Computed values

HSE predicts that the complex formed by a phosphorus atom occupying a carbon lattice site and the oxygen interstitial in 4H-SiC (4H polytype, charge 0, spin 1/2, on the quasi-cubic site of C, about C1 symmetry, nucleus: P with 1 O at 1.56 Å and 3 Si at 2.11 to 2.14 Å, part of the defect, 2.91 Å from the atom with the most spin) (remark: this charge is never the stable one; probably depends on the cell's size; sensitive to the k-mesh; the isotropic part lacks core polarization) has a ³¹P HFC Axx (principal value of smallest magnitude) of 103 MHz, an intermediate-magnitude principal value of the ³¹P hyperfine tensor of 106 MHz and a ³¹P A-tensor principal component of greatest magnitude of 155 MHz.